Simulation summary

AlIn<sub>3</sub>As<sub>4</sub> (space group P-43m), interstitial Au atom (Au<sub>i</sub>), ordered structure, atoms exchanged with the bulk elements
functional: rev-vdW-DF2 with HSE06 band edges
remark: a lower state may be missing; not checked against measurements
formation energy for E<sub>F</sub> in the middle of the band gap: 1.54 eV
defect charge state q (E<sub>F</sub> at midgap): 1 e

surface-hydroxylated m-ZrO<sub>2</sub>(001) having 7.5 bridging hydroxyls (OH) per nm² and then taking up 3.7 HF/nm², removal of one surface atom as ZrF4(g), simulation cell with a 1.07 nm² cross-section parallel to the surface
functional: rev-vdW-DF2//r2SCAN+rVV10
remark: not checked against measurements; an upper bound
energy of removal at the most favourable site found, using surface ligands where any are needed: 4.97 eV

cubic Sc2O3 (space group Ia-3), Mg migration by the vacancy mechanism, path: the lowest for long-range travel, on Sc's site, paired with a vacancy of Sc, charge -4
functional: r2SCAN
remark: the pair may not be bound; a rival form or path lies close; not checked against measurements
energy barrier to migration with the cell volume changed hydrostatically by -1.5%: 2.460 eV
energy barrier to migration with the cell volume changed hydrostatically by +1.5%: 2.351 eV
migration energy at -2% biaxial strain in the (001) plane for the most favorable orientation: 2.232 eV
migration energy at +2% biaxial strain in the (001) plane for the most favorable orientation: 2.092 eV
activation energy for migration in the most favorable orientation, uniaxially stressed along [110] to -1% strain: 2.392 eV
activation energy for migration in the most favorable orientation, uniaxially stressed along [110] to +1% strain: 2.344 eV

bare monoclinic HfO2(001), surface Hf atom (bonded to 6 O and H; 1.2 Å below the adsorbate-free surface's top heavy atom) beside reacted B2H6 (split into BH2 (on Hf and O) and BH4 (on Hf)), coverage 0.95 per nm²
functional: HSE06 ΔSCF on r2SCAN+rVV10 geometries
remark: its lab check passed, but had no case like this; the surface is metastable, as it has a lower form; other products may be lower; less sure for a transition metal in a compound
Hf 4f7/2 BE shift from the substrate signal: 0.23 eV

amorphous SiO2 with 4.1 Si-CH3 per nm², band of the antisymmetric Si-C stretch of CH3 bonded to Si (mixed with the rock of CH3 bonded to Si; motion of the slab's own bonds; one mode per cell), cell covering 1.5 square nanometres
functional: r2SCAN+rVV10
remark: not checked against measurements; one small patch, and a learned potential made the glass
per-cell infrared absorption intensity for light polarized normal to the surface: 10 km/mol

gas-phase reaction Hf(NH<sub>2</sub>)F<sub>3</sub> + NH<sub>3</sub> → Hf(NH<sub>2</sub>)<sub>2</sub>F<sub>2</sub> + HF
functional: CCSD(T)//ωB97X-D3(BJ)
remark: the same calculation in ωB97M-V missed its lab check on transition metals' reaction enthalpies
enthalpy change of the reaction at 298 K: 107.3 kJ mol⁻¹

In at the Σ7 (321)[-111] symmetric tilt grain boundary in bcc Mo, substituting for Mo 0.8 Å from the boundary plane, one solute atom per 0.93 nm²
functional: r2SCAN
remark: this method missed its lab check
energy of the segregated solute minus that of the solute on a substitutional site in bulk Mo: -0.67 eV

amorphous-phase Hf<sub>2</sub>Si<sub>2</sub>O<sub>5</sub>N<sub>2</sub>, reaction Hf-O + NH3 → Hf-NH2 + H-O of one molecule with one Hf-O bond, breaking one 2.02 Å bond, chosen for its low saddle-point energy, between an attacked Hf with 6 O ligands and a leaving O linking 2 Hf at an angle of 104°
functional: PBE0-D3(BJ) on r2SCAN+rVV10 geometries
remark: barely checked against measurements; a learned potential made the glass; other bonds change too; probably about 0.2 eV too low, to judge by coupled cluster on molecules; the search is unsure in glasses with a metal; includes the molecule's move from another atom, where it may react more easily
activation energy relative to the molecule's lowest-energy state next to the bond: 0.34 eV

zinc-blende GaAs (space group F-43m), O on As's site next to Si on Ga's site, charge 0, Cs symmetry, local vibrational mode: the 2nd highest of 4, an asymmetric As-Si-As stretch
functional: PBEsol at r2SCAN's lattice
harmonic frequency calculated in the 64-atom host supercell with one k-point: 399 cm⁻¹

amorphous In-Ga-O with In:Ga = 1:2, In atom (neighbours O at 2.08, 2.19, 2.19, 2.21, 2.27 and 2.47 Å; nearest metal Ga at 3.12 Å; 3.1 Å from the defect) at interstitial H (charge +1; as a hydroxyl; nearest metals Ga at 2.4 Å, In at 2.6 Å, In at 2.7 Å, In at 2.9 Å and Ga at 3.1 Å)
functional: HSE06 on r2SCAN geometries
remark: such values missed their lab check, which had only other elements; a learned potential made the glass; the sign means little, as η is near 1
¹¹⁵In quadrupolar coupling constant C_Q: -230 MHz
EFG tensor asymmetry: 0.98

AlTa<sub>2</sub>C (space group P6<sub>3</sub>/mmc), interstitial B diffusion, B on the C site with that C atom displaced, fastest direction, in the (001) plane, 1 bar each of B<sub>2</sub>H<sub>6</sub> and H<sub>2</sub>, dilute limit, no compound formation
functional: PBEsol + harmonic transition-state theory on rescaled r2SCAN geometries and vibrations
remark: not checked against measurements; the lowest interstitial has a host atom off its site, which may take a high barrier to reach; in the undisturbed crystal it would dissolve less, bind to vacancies more strongly and perhaps move faster; reaching this path from the most stable site may cost more
log₁₀ of the permeability Φ (atoms m⁻¹ s⁻¹) at 100 °C: -1.4
log₁₀ of the permeability Φ (atoms m⁻¹ s⁻¹) at 400 °C: 11.3

amorphous In-Ga oxide (In:Ga = 1:1), O atom (neighbours Ga at 2.01 Å (which has 5 O), In at 2.12 Å (5 O), In at 2.16 Å (5 O), In at 2.32 Å (5 O); 2.4 Å from the defect) at an O vacancy (charge +2; the missing O was bonded to 1 In and 2 Ga; nearest metals Ga at 1.9 Å, Ga at 2.1 Å, In at 2.4 Å, In at 3.4 Å and In at 3.6 Å), 1 eV broadening, energy scale calibrated to ZnO's measured peak
functional: r2SCAN with half a core hole
remark: such values missed their lab check; a learned potential made the glass
E<sub>onset</sub> (O K-edge, σ = 0.25 Mb): 531.96 eV
intensity-weighted mean energy of the O K-edge absorption (528–548 eV): 538.53 eV
oxygen K-edge absorption peak energy (1st of 3 peaks): 533.5 eV
O K-edge XAS peak position (peak 2 of 3): 538.5 eV
O K-edge XAS peak energy E<sub>peak</sub> (3rd of 3): 544.8 eV